* SnAgDy [P6₃mc, no. 186]: r²SCAN formation enthalpy -0.66 eV per atom
* TaYbBa₂O₆ [Fm3̄m, no. 225]: r²SCAN formation enthalpy -3.38 eV per atom
* Zr₈N₅ [P4̄m2, no. 115]: r²SCAN formation enthalpy -1.52 eV per atom
* CoFeMn₆ [P4/mmm, no. 123]: r²SCAN formation enthalpy -0.03 eV per atom